Simulation summary

monoclinic HgHF3 (P2_1/c); r2SCAN; electrons per atom (filled shells, Hg 5d): 9.9; band centre from the valence band top (filled shells, Hg 5d): -3.45 eV; electrons per atom (filled shells, H 1s): 0.3; band centre from the valence band top (filled shells, H 1s): -6.41 eV; electrons per atom (filled shells, F 2p): 5.7; band centre from the valence band top (filled shells, F 2p): -2.48 eV
cubic lutetium zinc oxide (Lu2ZnO4) (Fd-3m); r2SCAN; electrons per atom (filled shells, O 2p): 5.0; band centre from the valence band top (filled shells, O 2p): -2.19 eV
monoclinic strontium chromium tin oxide (Sr3CrSn2O9) (C2/m); r2SCAN+U; electrons per atom (filled shells, O 2p): 5.1; band centre from the valence band top (filled shells, O 2p): -2.37 eV
orthorhombic nickel cobalt vanadium sulfide (NiCoVS4) (Imma); r2SCAN; electrons per atom (filled shells, Ni 3d): 8.7; band centre from the Fermi level (filled shells, Ni 3d): -1.86 eV; electrons per atom (filled shells, Co 3d): 7.7; band centre from the Fermi level (filled shells, Co 3d): -1.91 eV; electrons per atom (filled shells, V 3d): 3.7; band centre from the Fermi level (filled shells, V 3d): -2.21 eV
tetragonal intermetallic Mg4AgZn (I422); r2SCAN; electrons per atom (filled shells, Ag 4d): 9.9; band centre from the Fermi level (filled shells, Ag 4d): -5.73 eV; electrons per atom (filled shells, Zn 3d): 10; band centre from the Fermi level (filled shells, Zn 3d): -7.74 eV
Sr2Ca2Ag15 (R-3m); r2SCAN; electrons per atom (filled shells, Ag 4d): 9.9; band centre from the Fermi level (filled shells, Ag 4d): -4.94 eV
monoclinic AgC12N2H8Cl (C2); r2SCAN+rVV10; electrons per atom (filled shells, H 1s): 0.6; band centre from the valence band top (filled shells, H 1s): -6.77 eV; electrons per atom (filled shells, Cl 3p): 5.7; band centre from the valence band top (filled shells, Cl 3p): -2.68 eV
monoclinic intermetallic MnPd4Pt (P2/m); r2SCAN; electrons per atom (filled shells, Mn 3d): 5.4; band centre from the Fermi level (filled shells, Mn 3d): -3.07 eV; electrons per atom (filled shells, Pd 4d): 9.3; band centre from the Fermi level (filled shells, Pd 4d): -2.61 eV; electrons per atom (filled shells, Pt 5d): 9.0; band centre from the Fermi level (filled shells, Pt 5d): -3.22 eV
rhombohedral manganese germanide (Mn3Ge2) (R-3m); r2SCAN; electrons per atom (filled shells, Mn 3d): 5.8; band centre from the Fermi level (filled shells, Mn 3d): -2.61 eV; electrons per atom (filled shells, Ge 4s): 1.5; band centre from the Fermi level (filled shells, Ge 4s): -8.99 eV; electrons per atom (filled shells, Ge 4p): 3.1; band centre from the Fermi level (filled shells, Ge 4p): -3.39 eV
monoclinic magnesium tin oxide (Mg2Sn9O13) (C2/m); r2SCAN; electrons per atom (filled shells, Sn 5s): 1.2; band centre from the Fermi level (filled shells, Sn 5s): -6.47 eV; electrons per atom (filled shells, Sn 5p): 1.3; band centre from the Fermi level (filled shells, Sn 5p): -4.57 eV; electrons per atom (filled shells, O 2p): 5.1; band centre from the Fermi level (filled shells, O 2p): -4.62 eV
rock-salt InP (Fm-3m); r2SCAN; electrons per atom (filled shells, In 5s): 1.1; band centre from the Fermi level (filled shells, In 5s): -5.36 eV; electrons per atom (filled shells, In 5p): 1.6; electrons per atom (filled shells, P 3p): 3.8; band centre from the Fermi level (filled shells, P 3p): -2.63 eV
monoclinic intermetallic Mg4CuIn (C2/c); r2SCAN; electrons per atom (filled shells, Cu 3d): 9.8; band centre from the Fermi level (filled shells, Cu 3d): -3.46 eV; electrons per atom (filled shells, In 5s): 1.7; band centre from the Fermi level (filled shells, In 5s): -5.72 eV; electrons per atom (filled shells, In 5p): 3.7; band centre from the Fermi level (filled shells, In 5p): -2.46 eV
cubic intermetallic YCd3 (Fm-3m); r2SCAN; electrons per atom (filled shells, Y 4d): 3.0; band centre from the Fermi level (filled shells, Y 4d): -2.12 eV; electrons per atom (filled shells, Cd 4d): 9.9; band centre from the Fermi level (filled shells, Cd 4d): -9.45 eV
orthorhombic La2YPt2AgIn3 (Amm2); r2SCAN; electrons per atom (filled shells, La 5d): 2.2; band centre from the Fermi level (filled shells, La 5d): -2.45 eV; electrons per atom (filled shells, La 4f): 0.2; band centre from the Fermi level (filled shells, La 4f): -1.83 eV; electrons per atom (filled shells, Y 4d): 1.9; band centre from the Fermi level (filled shells, Y 4d): -2.41 eV
monoclinic scandium tantalum oxide (ScTaO4) (C2/c); r2SCAN; electrons per atom (filled shells, Sc 3d): 1.1; band centre from the valence band top (filled shells, Sc 3d): -2.77 eV; electrons per atom (filled shells, Ta 5d): 2.3; band centre from the valence band top (filled shells, Ta 5d): -3.66 eV; electrons per atom (filled shells, O 2p): 4.9; band centre from the valence band top (filled shells, O 2p): -2.33 eV
tetragonal titanium nickel antimonide (Ti3Ni4Sb4) (I-42m); r2SCAN; electrons per atom (filled shells, Ti 3d): 2.9; band centre from the valence band top (filled shells, Ti 3d): -1.84 eV; electrons per atom (filled shells, Ni 3d): 8.9; band centre from the valence band top (filled shells, Ni 3d): -2.15 eV; electrons per atom (filled shells, Sb 5s): 1.6; band centre from the valence band top (filled shells, Sb 5s): -9.81 eV
triclinic C21H14N2OS (P-1); r2SCAN+rVV10; electrons per atom (filled shells, C 2p): 2.8; band centre from the valence band top (filled shells, C 2p): -4.84 eV; electrons per atom (filled shells, H 1s): 0.7; band centre from the valence band top (filled shells, H 1s): -5.87 eV; electrons per atom (filled shells, O 2p): 4.6; band centre from the valence band top (filled shells, O 2p): -2.99 eV
Fr4TeSe (P4/mmm); r2SCAN+rVV10; electrons per atom (filled shells, Te 5s): 1.9; band centre from the valence band top (filled shells, Te 5s): -9.08 eV; electrons per atom (filled shells, Te 5p): 5.3; band centre from the valence band top (filled shells, Te 5p): -0.42 eV; electrons per atom (filled shells, Se 4p): 5.4; band centre from the valence band top (filled shells, Se 4p): -0.36 eV
orthorhombic strontium rhodium silicide (Sr2RhSi) (Amm2); r2SCAN; electrons per atom (filled shells, Rh 4d): 8.8; band centre from the Fermi level (filled shells, Rh 4d): -2.26 eV; electrons per atom (filled shells, Si 3p): 3.5; band centre from the Fermi level (filled shells, Si 3p): -2.40 eV
Ni9AlGe2 (P4/mmm); r2SCAN; electrons per atom (filled shells, Ge 4p): 3.0; band centre from the Fermi level (filled shells, Ge 4p): -4.96 eV
tetragonal C8H16Cu4I4S4 (P4/n); r2SCAN+rVV10; electrons per atom (filled shells, Cu 3d): 9.8; band centre from the valence band top (filled shells, Cu 3d): -1.66 eV; electrons per atom (filled shells, C 2p): 3.2; electrons per atom (filled shells, H 1s): 0.6; band centre from the valence band top (filled shells, H 1s): -6.40 eV; electrons per atom (filled shells, S 3p): 4.1
orthorhombic intermetallic Sr4PdGa3 (Pmm2); r2SCAN; electrons per atom (filled shells, Pd 4d): 9.5; band centre from the Fermi level (filled shells, Pd 4d): -3.05 eV; electrons per atom (filled shells, Ga 4s): 1.4; band centre from the Fermi level (filled shells, Ga 4s): -5.96 eV; electrons per atom (filled shells, Ga 4p): 2.9; band centre from the Fermi level (filled shells, Ga 4p): -1.50 eV
monoclinic intermetallic BaPt2SnBi (P2_1/m); r2SCAN+rVV10; electrons per atom (filled shells, Sn 5p): 2.9; band centre from the Fermi level (filled shells, Sn 5p): -3.13 eV; electrons per atom (filled shells, Bi 6s): 1.8; band centre from the Fermi level (filled shells, Bi 6s): -11.35 eV; electrons per atom (filled shells, Bi 6p): 3.6; band centre from the Fermi level (filled shells, Bi 6p): -3.46 eV
tetragonal ordered W0.5Mo0.5B (I-4m2); r2SCAN; electrons per atom (filled shells, W 5d): 4.9; band centre from the Fermi level (filled shells, W 5d): -4.34 eV; electrons per atom (filled shells, Mo 4d): 5.2; band centre from the Fermi level (filled shells, Mo 4d): -3.89 eV; electrons per atom (filled shells, B 2p): 2.5; band centre from the Fermi level (filled shells, B 2p): -5.85 eV